[PBEsol on rescaled r2SCAN geometries] cubic AlCo in Pm-3m, one He atom captured by the Co monovacancy, He coordination: 8 Al + 6 Co (remark: not checked against measurements; run without spin, though r2SCAN would give the crystal moments): binding energy of interstitial helium to the vacancy excluding ZPE (positive for attraction) = 3.51 eV, vacancy trap binding energy for the helium interstitial (attraction positive, r2SCAN ZPVE included) = 3.51 eV